Simulation summary

trigonal ordered Sn0.25Ge0.125Si0.625 (P3m1), +1.6% biaxial strain parallel to (0001), zero out-of-plane strain by PBEsol -> lowest optical phonon at the zone centre (negative if imaginary) 46.01 cm⁻¹
chalcopyrite cadmium germanium phosphide, -3% biaxial strain parallel to (110), zero out-of-plane strain by MACE-MPA-0 (machine-learned potential) -> lowest optical phonon at the zone centre (negative if imaginary) 46.96 cm⁻¹